With DFT-r2SCAN, we obtain for Ga-on-Si substitution near the Si₃N₄/polar GaN interfaces (5.0 Å into the amorphous Si3N4 from interface 2, the N face, (000-1), of GaN against Si3N4, at a site bonded to 4 N) (remark: one site in one model; involves a charge at which the stack's own anions bond to each other; the same calculation in HSE06 missed its lab check) a transition level above valence band of GaN (+1/0) of 1.17 eV.